First-principles data

With r2SCAN, we obtain for HgMg2Se4Zn (P4mm, tetragonal) a calculated VBM–CBM gap of 0.00 eV.
Calculations on AsGa4N2P (I-42m, tetragonal) (ε_biax = +2% in the (110) plane) with PBEsol yield a calculated VBM–CBM gap of 0.00 eV.
Calculations on AsBaLi (P-6m2, hexagonal) with GW (G0W0 from LDA) yield a calculated VBM–CBM gap of 0.79 eV.
With HSE06@PBE, we obtain for ordered ZnS0.75Se0.25 (P3m1, trigonal) a calculated VBM–CBM gap of 2.74 eV.